First-principles data

| compound | symmetry | theory | result |
|---|---|---|---|
| Cs4AmF10 | C2/m | r²SCAN shifted to the HSE06 gap | refractive index at 589 nm (at 22° from a) 1.60; refractive index at 589 nm (at 21° from c) 1.60; refractive index at 589 nm (along b) 1.68 |
| S4 Ta1 Tc1 | Pm | r²SCAN+rVV10 shifted to the HSE06 gap | refractive index at 589 nm (nearly perpendicular to the ab plane) 3.14; refractive index at 589 nm (at 5° from a) 4.18; refractive index at 589 nm (along b) 5.03 |
| As2 Bi1 O8 Y1 | I$\bar{4}$m2 | r²SCAN shifted to the HSE06 gap | refractive index at 589 nm (across c) 1.95; refractive index at 589 nm (along c) 2.02 |
| rubidium diuranate | P2$_1$/c | r²SCAN shifted to the HSE06 gap + SOC | refractive index at 589 nm (along b) 1.93; refractive index at 589 nm (nearly perpendicular to the bc plane) 1.96; refractive index at 589 nm (at 5° from c) 1.98 |
| CsAgBrCl | P4/nmm | r²SCAN+rVV10 shifted to the HSE06 gap | refractive index at 589 nm (across c) 1.85; refractive index at 589 nm (along c) 1.82 |
| C14H10Hg2S2 | P-1 | r²SCAN+rVV10 shifted to the HSE06 gap | refractive index at 589 nm (at 30° from a) 1.74; refractive index at 589 nm (at 31° from c) 2.04; refractive index at 589 nm (at 54° from b) 3.38 |
| Na$_2$(NH$_3$)$_3$BC$_3$N$_3$ | Cmc2$_1$ | r²SCAN+rVV10 shifted to the HSE06 gap | refractive index at 589 nm (along a) 1.84; refractive index at 589 nm (along b) 1.74; refractive index at 589 nm (along c) 1.66 |
| KNaPb2Cl6 | R3 | r²SCAN+rVV10 shifted to the HSE06 gap | refractive index at 589 nm (across c) 1.93; refractive index at 589 nm (along c) 1.91 |
| Ga1 O1 P1 S3 | P1 | r²SCAN shifted to the HSE06 gap | refractive index at 589 nm (at 39° from c) 2.04; refractive index at 589 nm (at 39° from b) 2.27; refractive index at 589 nm (at 52° from b) 2.31 |
| Al1 Ba1 F7 Zn1 | P2$_1$/c | r²SCAN shifted to the HSE06 gap | refractive index at 589 nm (at 30° from a) 1.48; refractive index at 589 nm (at 35° from c) 1.49; refractive index at 589 nm (along b) 1.49 |
| Co2 Mg1 Ni1 O6 | P$\bar{1}$ | r²SCAN+U shifted to the HSE06 gap | refractive index at 589 nm (at 32° from c) 2.45; refractive index at 589 nm (at 55° from a) 2.80; refractive index at 589 nm (at 37° from a) 3.86 |
| Cu1 Gd1 Se3 Sr1 | Pnma | r²SCAN+rVV10 shifted to the HSE06 gap | refractive index at 589 nm (along a) 2.85; refractive index at 589 nm (along b) 2.89; refractive index at 589 nm (along c) 2.77 |
| F1 O2 Sb1 | Cc | r²SCAN shifted to the HSE06 gap | refractive index at 589 nm (at 8° from c) 1.84; refractive index at 589 nm (along b) 1.88; refractive index at 589 nm (nearly perpendicular to the bc plane) 1.95 |
| Nd1 Rb3 Se6 Tb2 | C2/m | r²SCAN+rVV10 shifted to the HSE06 gap | refractive index at 589 nm (perpendicular to the ab plane) 2.31; refractive index at 589 nm (along b) 2.47; refractive index at 589 nm (along a) 2.47 |
| Cu2FeCrO4 | P-3m1 | r²SCAN+U shifted to the HSE06 gap | refractive index at 589 nm (across c) 2.87; refractive index at 589 nm (along c) 2.65 |
| Rb3Ta2NCl10 | I4/mmm | r²SCAN+rVV10 shifted to the HSE06 gap | refractive index at 589 nm (across c) 1.88; refractive index at 589 nm (along c) 2.02 |
| KTlHgS2 | P2/c | r²SCAN+rVV10 shifted to the HSE06 gap | refractive index at 589 nm (at 29° from c) 2.52; refractive index at 589 nm (at 29° from a) 2.63; refractive index at 589 nm (along b) 2.72 |
| Cl6 Pu1 Zn1 | P$\bar{3}$1m | r²SCAN+rVV10 shifted to the HSE06 gap | refractive index at 589 nm (across c) 1.85; refractive index at 589 nm (along c) 2.03 |
| Cr1 Ni1 O6 Sb1 | P4$_2$nm | r²SCAN+U shifted to the HSE06 gap | refractive index at 589 nm (across c) 2.69; refractive index at 589 nm (along c) 3.51 |
| C$_{16}$H$_{12}$N$_2$O$_3$ | P$\bar{1}$ | r²SCAN+rVV10 shifted to the HSE06 gap | refractive index at 589 nm (at 38° from b) 1.59; refractive index at 589 nm (at 16° from a) 2.13; refractive index at 589 nm (at 45° from c) 2.19 |
| rhenium ditelluride | P$\bar{1}$ | r²SCAN+rVV10 shifted to the HSE06 gap | refractive index at 589 nm (nearly perpendicular to the ab plane) 3.77; refractive index at 589 nm (at 52° from a) 4.89; refractive index at 589 nm (at 24° from b) 5.14 |
| AgMnSe2 | Pm | r²SCAN shifted to the HSE06 gap | refractive index at 589 nm (at 41° from a) 3.69; refractive index at 589 nm (along b) 4.14; refractive index at 589 nm (at 30° from c) 3.57 |
| C12H5Cl5 | P-1 | r²SCAN+rVV10 shifted to the HSE06 gap | refractive index at 589 nm (at 34° from a) 1.67; refractive index at 589 nm (at 45° from b) 1.96; refractive index at 589 nm (at 28° from c) 2.08 |
| Ba1 Cs1 S4 V1 | Pnma | r²SCAN+rVV10 shifted to the HSE06 gap | refractive index at 589 nm (along a) 2.52; refractive index at 589 nm (along b) 2.60; refractive index at 589 nm (along c) 2.51 |